Computed values

VSbF8 (space group #14) was studied in r²SCAN+rVV10, where its energy of formation equals -2.77 eV/atom.
Mg2Al4ZrTiN8 (space group #1) was studied in HSE, where its calculated least direct gap equals 4.83 eV and its calculated band gap with spin-orbit coupling equals 4.45 eV.
DyPtAu (space group #107) was studied in r²SCAN, where its energy of formation equals -1.04 eV/atom.
Within r²SCAN, CrFeAl (space group #156) is found to have a net moment of 0.19 μB/atom.
Within r²SCAN+rVV10, the (111) surface of NaPd2Pb (space group Fm-3m) is found to have a work function of 2.65 eV.
SrAcFeTaO6 (space group P1) was studied in r²SCAN+U, where its volume equals 13.3 Å³/atom.
Within r²SCAN, Ho4Ga2AlSi2 (space group #63) is found to have an energy of formation of -0.77 eV/atom.
Within r²SCAN, Li3Mn4CuP4 (space group #111) is found to have a volume of 15.7 Å³/atom.